According to r2SCAN meta-GGA, the point defect Bi_Sb (5-fold site) in La2Pd4AgSb3 (C222) (site fraction 1/9) has a mean density of states in a window of roughly ±0.4 eV centred on EF of 0.388 states/eV per atom.
At the DFT (PBEsol) level, ZrAuZn4 (P6/mmm) shows a mean density of states in a window of roughly ±0.4 eV centred on EF of 0.394 states/eV per atom.
At the MS-B86bl level, Nb3Si2 (P4/mbm) shows a mean density of states in a window of roughly ±0.4 eV centred on EF of 0.562 states/eV per atom.
According to BEEF-vdW, the point defect Va_Ag^0 (site 6 of 6) in Ag11CuSn3Sb (Pmm2) (32 atoms/cell) has a mean density of states in a window of roughly ±0.4 eV centred on EF of 0.285 states/eV per atom.
According to WC, YErNi6Si4 (P6/mmm) (remark: not the ground state) has a mean density of states in a window of roughly ±0.4 eV centred on EF of 1.389 states/eV per atom, a near-EF spin polarization of -54.95 % and a maximum local spin moment of 2.527 Bohr magnetons.
At the r2SCAN+SOC level, CaPd2GaGe (P4/nmm) shows a mean density of states in a window of roughly ±0.4 eV centred on EF of 0.502 states/eV per atom.
At the revTPSS level, ordered W2.5Mo0.5Ni (P-4m2) shows a mean density of states in a window of roughly ±0.4 eV centred on EF of 1.032 states/eV per atom.
According to r2SCAN meta-GGA, anti-ReO3-type Na3N has a mean density of states in a window of roughly ±0.4 eV centred on EF of 0.681 states/eV per atom.